DFT results

We ran LDA on r2SCAN+rVV10 geometries on a freestanding (100)-oriented tetragonal Hf₀.₅Zr₀.₅O₂ (P42/nmc) thin film with a thickness of 8 cation layers (indexed on a 3.6 × 3.6 × 5.2 Å cell, Hf and Zr in alternate planes, with 3 × (O replaced by NH) on each face per 37 Å² cell) (remark: not checked against measurements; it may have no barrier to the lower form; only metastable) and found that its surface energy (mean of both faces, relative to the crystal and free NH3 and H2O at 0 K) is 2.84 J/m² and its energy relative to the bulk monoclinic (P21/c) phase and free NH3 and H2O at 0 K is 907.5 meV per cation.
We ran r2SCAN on polar orthorhombic (Pca21) Hf0.5Zr0.5O2 with Ce on 3.12% of the cation sites (stress-free, one quasi-random Zr16Hf15CeO64 cell, uniform polarization reversal through the tetragonal structure) (remark: not checked against measurements) and found that its switching barrier is 54.6 meV per formula unit, its energy of the reversed state relative to the start, with the dopants left in place is 0.2 meV per formula unit and its spontaneous polarization (half the charge switched along c) is 50.7 μC/cm².
We ran PBEsol on tetragonal (P42/nmc) HfO₂ doped with 12.5 at.% Ti (cation basis) (clamped to the polar phase's (001) plane at -2% biaxial strain, in its own lowest orientation, one quasi-random Hf28Ti4O64 cell) (remark: not checked against measurements; the tetragonal cell is distorted, and is tetragonal only on average) and found that its mean optical permittivity is 5.31.
We ran r2SCAN with semicore states on a Ga atom (bonded to 6 O at 1.92 to 2.22 Å) in non-crystalline InGaZnO₄ (defect-free, quenched sample 6) (remark: such values missed their lab check; a learned potential made the glass) and found that its quadrupole coupling C_Q of ⁷¹Ga is 13.0 MHz.
When a free-standing 1.07 nm thick (001) film of TiSi2 in Fddd (with a the shortest axis and c the longest, 5 atomic layers, with 5.1 N atoms/nm² adsorbed in an ordered layer on the top face, 300 K, current along [1-10]) is calculated with PBEsol on rescaled r2SCAN geometries (remark: not checked against measurements; for the clean film: functionals differ widely on its moments), the ratio to the clean film's ballistic conductance (along the same crystal direction) is 0.935.
When an O atom (neighbours Ga at 1.88 Å (which has 5 O), Ga at 1.94 Å (5 O), Ga at 1.96 Å (5 O); 2.52 Å from the defect) at interstitial H (charge -1; as H on metal; nearest metals Ga at 1.6 Å, Ga at 2.1 Å, Ga at 2.8 Å, Ga at 2.8 Å and Ga at 3.5 Å) in amorphous Ga2O3 is calculated with LAK on r2SCAN geometries (remark: such values missed their lab check; a learned potential made the glass; usually not the lowest form at this charge), the quadrupole coupling C_Q of ¹⁷O is 3.95 MHz and the field-gradient asymmetry η is 0.42.
When the H interstitial near the interface between HfO₂/SiO₂ and Si₀.₅Ge₀.₅(001) strained to Si (0.3 Å into the Si0.5Ge0.5 from interface 1, the upper (001) face of Si0.5Ge0.5 against SiO2, bonded to 1 Ge + 1 Si at charge +1, bonded to 1 Si at charge -1) is calculated with HISS (remark: one site in one model; a lower state of another sort isn't counted; the same calculation in HSE06 missed its lab check), the effective correlation energy U (charge 0) is -0.15 eV.
We ran r2SCAN-D4//ωB97X-D3(BJ) on the gas-phase dissociative ionization e⁻ + VO2(OH) → VO(OH) + O⁺ + 2 e⁻ (remark: not checked against measurements) and found that its thermochemical threshold energy at 0 K is 19.97 eV.
We ran rev-vdW-DF2 on B_Sc in ScSi(010) (Sc termination, depth 2.6 Å) (axes c < a < b, B relaxes off the site) (remark: metastable, as a structure with a displaced host atom lies over 1 eV lower) and found that its height of B above the clean surface's top atoms is -3.53 Å, its displacement of B from the lattice site is 1.65 Å, its distance from B to the nearest Si is 2.16 Å, its distance from B to the nearest Sc is 2.37 Å, its Bader charge of B is -1.24 e and its largest displacement of a host atom is 0.37 Å.
When the reaction Ir(cod)Cp(g) + 13 HCOOH(g) → Ir(s) + 26 CO(g) + 43/2 H2(g) (cod: 1,5-cyclooctadiene) is calculated with r2SCAN+rVV10//rev-vdW-DF2 (remark: this method missed its lab check, putting depositions too far uphill), the electronic reaction energy is 34.49 eV, the reaction free energy with each gas at 1 bar (200 °C) is 6.45 eV, the reaction free energy with each gas at 1 bar (300 °C) is 1.77 eV and the reaction free energy with each gas at 1 bar (400 °C) is -2.93 eV.
We ran r2SCAN+SOC + Boltzmann transport with a constant relaxation time on B19 MoIr (r2SCAN structure, axes b < a < c) (remark: the same calculation in r2SCAN missed its lab check on Hall coefficients for a constant mean free path) and found that its ordinary weak-field Hall coefficient at 295 K (negative if electron-like) (field along a) is 2.07 ×10⁻¹⁰ m³/C, its ordinary weak-field Hall coefficient at 295 K (negative if electron-like) (field along b) is 2.66 ×10⁻¹⁰ m³/C, its ordinary weak-field Hall coefficient at 295 K (negative if electron-like) (field along c) is 1.03 ×10⁻¹⁰ m³/C and its ordinary weak-field Hall coefficient at 295 K (negative if electron-like) (averaged over directions) is 1.92 ×10⁻¹⁰ m³/C.
When Bi_3 cluster on monolayer MoS₂ (unreacted with the surface) is calculated with rev-vdW-DF2 (remark: the same calculation in r2SCAN+rVV10 missed its lab check), the energy of the heaped or upright form less the flat-lying form is 1.11 eV.
When the reaction AsH3(g) → AsH2* + H* (dissociative adsorption; AsH2 goes to the Si atom and H to the Ge atom) at two bonded surface atoms (bare Si and bare Ge) on Si(110) surface with all other surface sites capped by H (1.25 nm² cell) is calculated with transition-state theory on HSE06-D3(BJ)//r2SCAN+rVV10 with a CCSD(T) cluster correction (remark: r2SCAN+rVV10 missed its lab check on barriers), the log10 of the rate constant of crossing the barrier in s⁻¹ (from the adsorbed state, 800 °C) is 9.6 and the log10 of the rate constant of crossing the barrier in s⁻¹ (from the adsorbed state, 1000 °C) is 10.1.
When the gas-phase dissociation NiH(acac)⁺ → NiH + acac⁺ (rearranged) (acac: acetylacetonato) is calculated with ωB97M-V//ωB97X-D3(BJ) (remark: not checked against measurements), the dissociation energy at 0 K is 3.36 eV.
When the first transition state in the aqueous oxidation of the Si-H bond of Si(OSiH3)3-H (a cluster model of silicon's native oxide) by H2O2 (3 further explicit waters, etchant at 1 mol/L, multistep oxidation; at this point: Si-O forms and 2 H transfers) is calculated with ωB97M-V/SMD//B3LYP-D4, the Si-H Wiberg bond order (bond to the leaving group) is 0.80, the intrinsic atomic orbital charge on the central Si is 1.60 e, the intrinsic atomic orbital charge on the leaving H is -0.23 e and the Si-O Wiberg bond order (forming bond) is 0.47.
We ran PBE0-D3(BJ) on the gas-phase reaction Ge(NHtBu)4 → Ge(NHtBu)3 + NHtBu and found that its Ge-N distance to the leaving ligand in the reactant is 1.836 Å, its total Wiberg-Mayer bond order to the leaving ligand is 0.84, its relaxed force constant of the bond that breaks is 307 N/m, its Bader charge on the leaving ligand in the reactant is -0.55 e and its electronic dissociation energy to unrelaxed fragments is 351 kJ/mol.